DFT results

H(i)-Fe(Ga) in gallium mononitride (overall spin moment 5 μB when the defect charge is +1, 4 μB when it is 0, metastable arrangement when it is +1) was studied in DD-r²SCAN (remark: such values missed their lab check), where its vertical luminescence energy for conduction-band electron capture, initial defect charge +1 equals 1.00 eV, its vertical photoionization energy for electron emission from charge state 0 equals 3.03 eV, its photon energy of vertical emission on hole capture at charge 0, if radiative equals 0.66 eV and its vertical photoionisation energy for hole release from charge state +1 equals 2.70 eV.
C on Ga's site with added H near the interface of Al2O3 on GaN(0001) (1.3 Å into the GaN from interface 1, the Ga face, (0001), of GaN against Al2O3) was studied in HISS (remark: one site in one model; the passivant doesn't stay bonded at the defect; its depth differs with its charge; the same calculation in HSE06 missed its lab check), where its defect transition level (+2/0) above E_V of GaN equals 2.13 eV.